formula; symmetry; case; functional; remark; result
amorphous InGaZnO_x (In/Ga/Zn molar ratio 1/3/2); -; Ga atom (bonded to 5 O at 1.83 to 2.18 Å), defect-free, quenched sample 3; r2SCAN with semicore states; "such values missed their lab check; a learned potential made the glass"; ⁷¹Ga quadrupole coupling C_Q (eQV_zz/h) 26.1 MHz
amorphous In-Ga-O with In:Ga = 2:1; -; "In atom (bonded to 6 O; 3.55 Å from the defect) at an O vacancy (charge 0; the missing O was bonded to 2 In and 1 Ga; nearest metals In at 1.5 Å, In at 1.8 Å, Ga at 1.9 Å, Ga at 3.5 Å and In at 3.6 Å)"; LAK on r2SCAN geometries; "such values missed their lab check, which had only other elements; a learned potential made the glass"; C_Q (e²qQ/h) of ¹¹⁵In -188 MHz
amorphous InGaZnO₄ with a surface OH density of 6.9 nm⁻²; -; C atom (bonded to 3 H and O) of intact adsorbed MeOH, coverage 0.86 per nm²; HSE06 ΔSCF on r2SCAN+rVV10 geometries; "not checked against measurements; one small patch, and a learned potential made the glass; the surface is metastable, as it has a lower form; at best metastable, as a reacted form is lower"; C 1s core-level shift (CLS) with respect to carbon bonded to 3 H and one O in the free methanol molecule -0.70 eV
CH₂OH* → CHOH* + H* on Ru/Si-terminated RuSi(110) with the CsCl structure; -; -; r2SCAN+rVV10//rev-vdW-DF2; the same calculation in rev-vdW-DF2 missed its lab check; forward barrier Ea,fwd, referenced to the adsorbed reactant 0.74 eV
Fe/Cu(111) (single adatom); -; -; r2SCAN+rVV10; -; "shortest distance to an Cu atom at the most stable adsorption site 2.39 Å; height h at the preferred adsorption site, above the top atom of the clean surface 1.85 Å; Bader charge at the preferred adsorption site 0.36 e; adatom spin moment magnitude (Hirshfeld) at the preferred adsorption site 3.40 μ_B; E_hcp − E_fcc 0.008 eV"
SiH₃ adsorption on OH- and H-covered Si(100)-2×1, one OH and one H per dimer, all OH on the same side of the row; -; coverage 0.85 per nm², intact; RPBE-D3//r2SCAN+rVV10; "not checked against measurements; at best metastable, as a reacted form is lower in r2SCAN+rVV10; a bond of the surface opens"; Ead (negative values indicate attraction to the surface) -0.83 eV
non-crystalline SiBCN with 8 atom % H (represented by Si₂₈B₂₄N₅₄C₈H₁₀); -; reaction Si-C + H2 → Si-H + H-C of one molecule with one Si-C bond, mean over 3 typical bonds; rev-vdW-DF2 on r2SCAN+rVV10 geometries; "barely checked against measurements; the glass is a bond-switching model; this glass's gap and easiest reactions may be those of defects; probably about 0.2 eV too low, to judge by coupled cluster on molecules; many such bonds gave no path"; "energy of the activated complex relative to the free gas and the bare glass 2.99 eV; ΔE‡ relative to the molecule's lowest minimum beside the bond 1.53 eV"
gaseous Hf(CH2SiMe3)Cl3; -; name: trichloro(trimethylsilylmethyl)hafnium; binary-encounter-Bethe (BEB) theory on Hartree-Fock orbitals with an ωB97M-V threshold; "not checked against measurements; Hartree-Fock's electronic state may differ from DFT's"; "total cross section for ionization by electron impact at 70 eV 26.6 Å²; total cross section for ionization by electron impact at 100 eV 25.7 Å²; total cross section for ionization by electron impact at 200 eV 20.1 Å²; total cross section for ionization by electron impact at 500 eV 11.6 Å²; total cross section for ionization by electron impact at 1000 eV 6.99 Å²"
hexagonal La₂O₃; P3̄m1, no. 164; Zn interstitial migration, path: the lowest for long-range travel within one plane, charge 0; r2SCAN meta-GGA; "it may have changed its form; not checked against measurements"; migration barrier Em (ε_biaxial = -2%, (001) plane) 0.700 eV
β-Si₃N₄; -; Si-site Re (Re_Si); HSE06 hybrid DFT; "a charge may not be stable; a further charge may be stable; the carriers may be the host's own"; lowest charge state that is stable -5 e
amorphous InGaZnO_x (In/Ga/Zn molar ratio 1/1/2); -; "In atom (with a share of the trapped electrons; neighbours O at 2.05, 2.12, 2.22 and 2.36 Å; nearest metal In at 2.74 Å; 2.78 Å from the defect) at interstitial H (charge -1; as a hydroxyl; nearest metals Ga at 2.4 Å, In at 2.7 Å, In at 2.8 Å, Zn at 3.0 Å and In at 3.0 Å)"; r2SCAN meta-GGA; "not checked against measurements; a learned potential made the glass; it may ionize in a larger cell; metals trap two of the electrons, and in HSE06 such forms are almost never as stable as charge +1; includes a lasting rearrangement of the glass; without the cell's charged background, about 0.2 eV higher per unit of positive charge; with the core hole its sign may differ"; "In 1s binding energy shift in the initial-state approximation, relative to the In mean in the pristine film 0.13 eV; change in the atom's initial-state In 1s binding energy on introducing the defect -0.04 eV"
amorphous Ga-Zn-O with Ga:Zn = 1:5; -; "Ga atom (bonded to 4 O; 3.93 Å from the defect) at an O vacancy holding one H (charge +1; as H on metal; the missing O was bonded to 2 Ga and 1 Zn; nearest metals Ga at 1.7 Å, Zn at 1.8 Å, Ga at 3.0 Å, Zn at 3.5 Å and Zn at 3.5 Å)"; HSE06 on r2SCAN geometries; "such values missed their lab check; a learned potential made the glass; includes a lasting rearrangement of the glass"; ⁷¹Ga quadrupole coupling C_Q (eQV_zz/h) 18.1 MHz
an isolated pair of neutral Co and Zr atoms; -; lowest electronic state found; scalar-relativistic r2SCAN; -; "energy of the next electron configuration found above the lowest at 1 Å separation 0.39 eV; energy of the next electron configuration found above the lowest at 1.1 Å separation 0.35 eV; energy of the next electron configuration found above the lowest at 1.2 Å separation 0.25 eV; energy of the next electron configuration found above the lowest at 1.3 Å separation 0.10 eV; energy of the next electron configuration found above the lowest at 1.4 Å separation 0.07 eV; energy of the next electron configuration found above the lowest at 1.5 Å separation 0.13 eV"
wurtzite ZnO with Ga on 8.33% of the cation sites and compensating vacancies on 4.17% of the cation sites; -; stress-free, one quasi-random Zn42Ga4O48 cell, single domain; DFT-LDA; the same calculation in r2SCAN+rVV10 missed its lab check; "piezoelectric charge coefficient (d33) 12.5 pm/V; piezoelectric charge coefficient (d31) -6.2 pm/V; piezoelectric charge coefficient (d15) -13.7 pm/V; piezoelectric strain coefficient d33,f of a laterally clamped film, along c 6.26 pm/V"
RhAl(110) slab with one Sn atom substituted at the Rh site 2.3 Å below its Al/Rh-terminated surface; -; -; r2SCAN+rVV10 on rescaled rev-vdW-DF2 geometries; "the same calculation in rev-vdW-DF2 missed its lab check on pure metals; metastable, as a structure with a displaced host atom lies over 1 eV lower"; "energy to substitute tin for rhodium, with solid α-tin and solid rhodium as reservoirs 3.62 eV; segregation energy E_seg with respect to the same type of site at a depth of 4.3 Å (negative if this site is favoured) -1.12 eV"
amorphous Ga-Zn-O with Ga:Zn = 1:2; -; "O atom (bonded to 1 Ga and 2 Zn; 3.54 Å from the defect) at interstitial H (charge -1; as a hydroxyl; nearest metals Zn at 2.5 Å, Zn at 2.7 Å, Zn at 2.8 Å, Ga at 2.9 Å and Ga at 3.0 Å)"; r2SCAN meta-GGA; "such values missed their lab check; a learned potential made the glass; it may ionize in a larger cell; metals trap two of the electrons, and in HSE06 such forms are almost never as stable as charge +1"; "C_Q(¹⁷O) 2.60 MHz; electric-field-gradient (EFG) asymmetry η 0.65"
a bilayer of α-In2Se3 (fourfold side down) on α-In2Se3 (fourfold side up) in AcBbA AbBcA stacking; -; at +1% biaxial strain, sites lettered from the bottom, anions in capitals; r2SCAN+rVV10; "not checked against measurements; a layer's own planes slip at some shifts, so it may keep its form only by symmetry"; "stacking energy relative to AcBbA BcCaB 95.70 meV per unit cell; spacing of the atomic planes bounding the van der Waals gap 3.931 Å"
single Hf atom on free-standing graphene with a V4 pore formed by removing a C atom together with its three nearest neighbours, 6 rim atoms each capped by one H; -; -; HSE06+rVV10 on r2SCAN+rVV10 geometries; the same calculation in r2SCAN+rVV10 missed its lab check; "ETS (through-sheet penetration, free atom = 0) -3.14 eV; energy at the top of the pass-through path measured from the adatom state on the pristine monolayer -1.52 eV"
reaction MoCp2Cl* → MoCpCl* + (Cp)* on Mo(110); -; -; harmonic transition-state theory on rev-vdW-DF2; "this method missed its lab check on barriers; further bonds break past the saddle"; "base-10 logarithm of the forward reaction rate constant in s⁻¹ at 200 °C 6.9; base-10 logarithm of the forward reaction rate constant in s⁻¹ at 300 °C 8.1; base-10 logarithm of the forward reaction rate constant in s⁻¹ at 400 °C 8.9; lg(k_rev/s⁻¹) at 300 °C, site-normalised, unit coverages 4.2"
gaseous Se(NHMe)2⁻; -; doublet, in loosely held pieces, anion of: bis(methylamido)selenium; ωB97X-D3(BJ); the ion is at best metastable; "Hirshfeld atomic charge of Se -0.59 e; unpaired spin population on selenium from Hirshfeld analysis 0.00"
hydroxylated (0001) surface of α-Al₂O₃ with a bridging OH density of 15.3 nm⁻²; -; "reaction O-H* + (O)2AlMe* → (O)3Al* + CH4 (later ligand exchange; following O-H* + AlMe3 → O-AlMe2* + CH4 and then O-H* + O-AlMe2* → (O)2AlMe* + CH4; the grafted Al is bonded to one Al, two O and one OH of the surface), 1.37 nm² cell"; ωB97M-V//r2SCAN+rVV10; r2SCAN+rVV10 missed its lab check on barriers; Ea 2.21 eV
the aqueous cleavage of the Si-O bond of Si(NH2)(OH)2-OSiH3 (a cluster model of silicon oxynitride) by acid hydrolysis with H3O⁺; -; 3 further explicit waters, etchant at 1 mol/L, associative path; LC-ωPBE-D3(BJ)/SMD//B3LYP-D4; this method missed its lab check; "G(reactant complex) − G(separated reactants) at 25 °C -3.6 kJ mol⁻¹; relative Gibbs energy of TS1 (Si-O formation, 25 °C, separated reactants taken as zero) 6.7 kJ mol⁻¹; free-energy difference at 25 °C (first intermediate, an adduct, minus separated reactants) -6.5 kJ mol⁻¹; Gibbs energy ΔG of the 2nd intermediate (addition complex) relative to the infinitely separated reactants at 25 °C 2.1 kJ mol⁻¹; free energy of the H-transfer transition state TS3 relative to the isolated reactants at 25 °C 16.5 kJ mol⁻¹; Gibbs energy of the third reaction intermediate (adduct) minus the summed Gibbs energies of the individual reactants at 25 °C 9.5 kJ mol⁻¹"
gaseous NiCl2(tmeda); -; tmeda: tetramethylethylenediamine; ωB97M-V//PBE0-D3(BJ); -; energy of the BS singlet above the triplet 70.3 kJ mol⁻¹
alpha-Ga₂O₃; R3̄c, no. 167; Ga-site Pt (Pt_Ga); DD-RSH-CAM; this charge state isn't settled; "d_min(Pt–O), q = +3 1.92 Å; Pt displacement from the ideal lattice site, charge state +3 0.21 Å; d_min(Pt–O), q = +2 1.91 Å; Pt displacement from the ideal lattice site, charge state +2 0.18 Å; d_min(Pt–O), q = +1 1.99 Å; Pt displacement from the ideal lattice site, charge state +1 0.15 Å"